First-principles data

## CdZnO$_{2}$(11-20) surface (P3m1, No. 156), 13.5-Å-thick slab
SevenNet-0 (machine-learned potential) results
surface energy σ: 0.54 J/m2